rev-vdW-DF2//r2SCAN+rVV10 predicts that the reaction F* + MoO2Cl2 → MoO2FCl2* (bound by one of its O in the place of that F) on amorphous HfO<sub>2</sub> surface with 6.7 F atoms per nm² (in-plane cell area 1.19 nm²) (remark: not checked against measurements; one patch of a glass that a learned potential made; the slab has a lower form) has a ΔE<sub>r</sub> for forming the adsorbed products from the non-interacting reactants of -0.66 eV.